Computed values

Calculations on a substitutional Ti impurity at the Si site complexed with a substitutional O impurity at the C site (Ti_Si–O_C) in 4H-silicon carbide (4H polytype, charge -1, spin 1/2, on the hexagonal site of C and the quasi-cubic site of Si, about Cs symmetry, nucleus: Si with 3 C at 1.88 to 1.93 Å and 1 Ti at 2.61 Å, 2.61 Å from the atom with the most spin) with r2SCAN on HSE06 geometries yield a net spin on the atom (in its Voronoi cell) of 0.007 electrons.